* YHf5N6 (C2/m, no. 12): HISS N(E) within ~0.4 eV of EF 0.257 states/eV per atom
* V8Pt (I4/mmm): PET-OMat-S (machine-learned potential) atomic volume 14 Å^3/atom
* Cs2AgNbS4 (Fddd, no. 70): PBEsol mh* (harmonic average over directions) 1.596 m_0
* Hf2IrNi3Si4 (P-4m2): r2SCAN N(E) within ~0.4 eV of EF 0.309 states/eV per atom
* Ti2Sn (P6_3/mmc, no. 194), Pb(Ti) defect (11-fold site), 1 in 24: PBEsol N(E) within ~0.4 eV of EF 0.962 states/eV per atom
* MoCu5 (P4/mmm, no. 123): r2SCAN atomic volume 12 Å^3/atom
* Y2PtTe (R3m, no. 160): HSE06 N(E) within ~0.2 eV of EF 0.251 states/eV per atom, average band velocity magnitude at EF 4.261 10⁵ m/s
* Ni2CuSb (Fm-3m, no. 225), (110)-oriented surface, 8.3 Å film: HSE06 N(E) within ~0.2 eV of EF 0.470 states/eV per atom
* Ta3B2 (P4/mbm), Sc substituting for Ta (12-fold site), 1 in 18: BEEF-vdW (remark: doubtful: it includes the strain energy of another functional's geometry) substitution energy E_sub 1.2 eV
* Nb4SiBi2, (100) film, about 10 Å thick (on the ordered crystal's own axes), with V for the outermost Nb: HSE03 net magnetic moment μ 0.3 μB per atom
* HfVGe (P4/nmm), (001) surface, 21.6 Å film: HSE06 (remark: doubtful: it includes the strain energy of another functional's geometry) surface energy 2.4 J m-2
* La5Ru2 (P-1, no. 2), Ir(Ru) defect, 1 in 8: PBEsol substitution energy E_sub -1.0 eV
* SnBiSbTe4, neutral V(Sn) defect (site 2 of 2) in a sheet, 28-atom cell: r2SCAN thickness t measured between outermost atomic centres 11.05 angstrom, average outward movement of the atoms coordinating the defect site -0.090 angstrom, max. displacement of host atoms 0.420 angstrom
* UPd2S4 (C2/c, no. 15): TPSSh (remark: doubtful) computed largest energy gap near the Fermi level 0.957 eV, computed HOMO-LUMO gap 0.957 eV
* Y2FeCo3 (P6_3/mmc, no. 194): HSE06 N(E) within ~0.4 eV of EF 0.467 states/eV per atom, degree of spin polarisation around EF -25.52 %, highest spin moment of any atom 2.939 μB
* ZrSnS2Se2 (P-1, no. 2): HSE06+D3(BJ) computed largest energy gap near the Fermi level 0.401 eV, computed HOMO-LUMO gap 0.401 eV